vdW-DF gives MgAlInS4 (P222) a volume per atom of 25.1 Å³/atom.
MS-PBEl gives Ti3Hf (P6_3/mmc) a volume per atom of 18.5 Å³/atom.
PBE0+SOC gives FrBaF3 (R3c) a volume per atom of 25.7 Å³/atom.
PET-OMAD-S (machine-learned potential) predicts that changchengite (IrBiS) has a volume per atom of 19.2 Å³/atom.